First-principles data

[r²SCAN] MnFe6Al3 (P21/m): Bader volume averaged over Mn sites = 13.2 Å³, Bader volume averaged over Fe sites = 14.1 Å³, Bader volume averaged over Al sites = 9.2 Å³